* Sc₂TaNbO₈ [P2, monoclinic]: GGA-PBEsol 50th-percentile optical transition energy 6.958 eV
* PdTeO₃ [P2₁/m, monoclinic], (001) biaxial strain, ε = +1%: r2SCAN+rVV10 50th-percentile optical transition energy 5.326 eV, energy relative to the unstrained structure 0.254 meV per atom, ⟨σ_∥⟩ (tension positive) 0.453 GPa
* BaSrLaBiO₆ [Cm, monoclinic], same cell size and shape as BaSrLaTaO₆: GGA-PBEsol 50th-percentile optical transition energy 7.478 eV
* SiC₂N₄ [Pn3̄m, cubic]: TASK 50th-percentile optical transition energy 7.639 eV
* ZnCd₂HgS₄ [I4̄2m, tetragonal]: r²SCAN 50th-percentile optical transition energy 5.871 eV
* Cs₃SF [Pm3̄m, cubic], same cell size and shape as Rb₃SF: TM 50th-percentile optical transition energy 7.045 eV
* Pb₂ZnGe₂O₇ [P4̄2₁m, tetragonal]: r²SCAN 50th-percentile optical transition energy 7.652 eV
* InB₃N₂P₂ [Pmm2, orthorhombic], +3% (010) biaxial strain, out-of-plane dimension fixed: mBJ 50th-percentile optical transition energy 2.694 eV
* Ca2TeSe2 [I4/mmm], on the lattice of Ba2TeSe2: DFT-LDA 50th-percentile optical transition energy 3.336 eV
* silver aluminum selenide [P4̄m2, tetragonal]: TASK 50th-percentile optical transition energy 7.232 eV
* ThCuNO [P4/nmm, tetragonal]: BEEF-vdW 50th-percentile optical transition energy 4.345 eV
* C₃H₃BrO₂ [Cmc2₁, orthorhombic]: HSE06+BSE 50th-percentile optical transition energy 7.733 eV
* cadmium gallium telluride [P4̄2m, tetragonal]: HSE06+BSE 50th-percentile optical transition energy 3.787 eV
* CdHgGe2P3As [P1]: GGA-PBEsol 50th-percentile optical transition energy 2.728 eV
* ZnGa₂S₂TeSe [P1, triclinic]: SCAN 50th-percentile optical transition energy 5.414 eV
* NaCdF3 [Pm-3m]: r2SCAN+rVV10 50th-percentile optical transition energy 12.08 eV
* InPbGaF6 [P312], on the lattice of InCdGaF6: r²SCAN 50th-percentile optical transition energy 7.209 eV
* β-molybdenum disilicide, -1.5% axial strain in the [112̄0] direction: Hartree-Fock 50th-percentile optical transition energy 9.864 eV
* InSnO₃ [P3̄1m, trigonal], (0001) biaxial strain, ε = -2.4%: HSE06+BSE 50th-percentile optical transition energy 5.646 eV
* Al₄S₂Se₃Te [Pm, monoclinic]: mTASK 50th-percentile optical transition energy 7.206 eV
* Xe [Fm-3m]: LAK 50th-percentile optical transition energy 10.57 eV
* Li₂TaBiO₆ [R3, rhombohedral], under +4.5% shear between [0001] and [112̄0]: HSE06+BSE 50th-percentile optical transition energy 6.097 eV
* normal spinel magnesium aluminate, +0.75% axial strain in the [111] direction: GGA-PBEsol 50th-percentile optical transition energy 12.43 eV, energy relative to the unstrained structure 0.514 meV per atom, σ_uniaxial (tensile > 0) 2.577 GPa
* zinc metatitanate [Pnma, orthorhombic]: GW (G0W0 from HSE06) 50th-percentile optical transition energy 7.677 eV